Al2Zn3Te6 (space group R3, rhombohedral), gap: HSE06, wavelength: 560, height: 112 by r2SCAN with the gap of HSE06, with independent particles -> max. principal RI (λ = 560 nm) 3.01